Calculated properties

Fr2Cs2CuBr3 (Cmmm) / PBEsol / volume: 48 Å³/atom
monoclinic ordered AgInSe0.5Te1.5 (C2, no. 5) / MS0 / volume: 32 Å³/atom